DFT results

* YInN2 (R-3m): PET-MAD-S 1.6 (machine-learned potential) elastic stiffness c44 67.78 GPa, Poisson's ratio (Voigt–Reuss–Hill average) 0.301, polycrystalline P-wave velocity 6.476 km/s, polycrystalline shear wave velocity 3.453 km/s, θD from elastic constants 482.4 K
* VW2MoSi8 (P2/m): LDA (remark: doubtful: it includes the strain energy of another functional's geometry) enthalpy of formation -0.48 eV atom⁻¹
* TlSbTe2 (R-3m): PBEsol (remark: doubtful: the gap is so narrow that the bands may be crossed or inverted) theoretical lowest direct band-gap energy E_dir 0.112 eV
* ordered AlP0.375As0.625 (Amm2): HSE06@PBE theoretical lowest direct band-gap energy E_dir 2.100 eV